RPBE//r²SCAN+rVV10 run on adatom-bearing Ru(0001), reaction Ru(HCOO)3* → Ru(HCOO)3(g) at the added Ru atom (originally bonded to 3 Ru), periodic surface cell, 1.57 nm² in area (remark: not checked against measurements; a state may be metastable; its electronic state is in doubt) finished: desorption energy of the etching product = 2.01 eV
r²SCAN+rVV10 run on bixbyite-structure In₂O₃(111) fluorinated to 3.4 F per nm², reaction In(acac)2* + F* → In vacancy + InF(acac)2(g) at a top In atom (originally bonded to 3 O and 3 F), periodic surface cell, 1.78 nm² in area (remark: not checked against measurements; a state may be metastable) finished: desorption energy of the etching product = 5.40 eV
RPBE//r²SCAN+rVV10 run on AlF₃/α-AlF₃(011̄2) with one AlF₃ unit added, reaction Al* + 3 F* → AlF3(g) at the added Al atom (originally bonded to 5 F), periodic surface cell, 1.92 nm² in area (remark: not checked against measurements) finished: desorption energy of the etching product = 1.82 eV
ωB97M-V//r²SCAN+rVV10 run on amorphous HfOF2, reaction HfBr* + 3 F* → Hf vacancy + HfF3Br(g) at a top Hf atom (originally bonded to 6 F), 1.39 nm² cell (remark: not checked against measurements; one site of one small amorphous model) finished: desorption energy of the etching product = 2.97 eV
ωB97M-V//r²SCAN+rVV10 run on fluorinated α-Al2O3(0001), with 15.3 F per nm², reaction AlI* + 2 F* → Al vacancy + AlF2I(g) at a top Al atom (originally bonded to 3 O and 3 F), 1.37 nm² cell (remark: not checked against measurements) finished: desorption energy of the etching product = 3.21 eV
RPBE//r²SCAN+rVV10 run on β-ZrF₄(100) plus one ZrF₄ formula unit, reaction Zr(NH3)* + 4 F* → ZrF4(NH3)(g) at the added Zr atom (originally bonded to 6 F), periodic surface cell, 1.54 nm² in area (remark: not checked against measurements) finished: desorption energy of the etching product = -0.24 eV
RPBE//r²SCAN+rVV10 run on BaF₂(111) slab, reaction Ba* + 2 F* → Ba vacancy + BaF2(g) at a top Ba atom (originally bonded to 7 F), periodic surface cell, 1.48 nm² in area (remark: not checked against measurements) finished: desorption energy of the etching product = 4.29 eV
rev-vdW-DF2//r²SCAN+rVV10 run on CuCl2(001), reaction Cu(N2H4)* + 2 Cl* → Cu vacancy + CuCl2(N2H4)(g) at a top Cu atom (originally bonded to 4 Cl), 1.67 nm² cell (remark: not checked against measurements; a lower magnetic state may exist; a state may be metastable; its electronic state is in doubt) finished: desorption energy of the etching product = 2.28 eV
rev-vdW-DF2//r²SCAN+rVV10 run on fluorinated wurtzite ZnO(10-10), with 11.9 F per nm², reaction Zn(NMe2)2* → Zn vacancy + Zn(NMe2)2(g) at a top Zn atom (originally bonded to 4 F and 1 O), 1.34 nm² cell (remark: not checked against measurements; the last uptake includes an O atom's return to its site; the surface is metastable, as it has a lower form) finished: desorption energy of the etching product = 3.18 eV
HSE06-D3(BJ)//r²SCAN+rVV10 run on clean β-Ga₂O₃(010) surface, reaction Ga(hfac)3* + 3 H* (on O) → Ga vacancy holding 3 H + Ga(hfac)3(g) at a top Ga atom (originally bonded to 3 O), periodic surface cell, 1.37 nm² in area (remark: not checked against measurements; crowded by its periodic images; the surface is metastable, as it has a lower form) finished: desorption energy of the etching product = 3.33 eV
ωB97M-V//r²SCAN+rVV10 run on MgCl2(10-14), reaction Mg(hfac)2* → Mg vacancy + Mg(hfac)2(g) at a top Mg atom (originally bonded to 5 Cl), 1.56 nm² cell (remark: not checked against measurements) finished: desorption energy of the etching product = 2.35 eV
rev-vdW-DF2//r²SCAN+rVV10 run on LaF3(0001), reaction LaCl2* + F* → La vacancy + LaFCl2(g) at a top La atom (originally bonded to 9 F), 1.33 nm² cell (remark: not checked against measurements) finished: desorption energy of the etching product = 5.69 eV
ωB97M-V//r²SCAN+rVV10 run on HfF₄(100) slab, reaction Hf(CH3)2* + 2 F* → Hf vacancy + HfF2(CH3)2(g) at a top Hf atom (originally bonded to 6 F), periodic surface cell, 1.52 nm² in area (remark: not checked against measurements) finished: desorption energy of the etching product = 3.47 eV
HSE06-D3(BJ)//r²SCAN+rVV10 run on surface-chlorinated monoclinic HfO₂(1̄11) (Cl coverage: 9.2 atoms/nm²), reaction HfBr4* → Hf vacancy + HfBr4(g) at a top Hf atom (originally bonded to 4 O and 3 Cl), periodic surface cell, 1.31 nm² in area (remark: not checked against measurements; includes the strain of a crowded layer; may include a rearrangement of the surface) finished: desorption energy of the etching product = 1.97 eV
r²SCAN+rVV10 run on NiCl2(10-14), reaction Ni(PMe3)2* + 2 Cl* → Ni vacancy + NiCl2(PMe3)2(g) at a top Ni atom (originally bonded to 5 Cl), 1.44 nm² cell (remark: not checked against measurements; another spin state is close in energy) finished: desorption energy of the etching product = 2.05 eV
RPBE//r²SCAN+rVV10 run on MgF₂(110) slab, reaction Mg(acac)2* → Mg vacancy + Mg(acac)2(g) at a top Mg atom (originally bonded to 5 F), periodic surface cell, 1.58 nm² in area (remark: not checked against measurements; a state may be metastable) finished: desorption energy of the etching product = 1.42 eV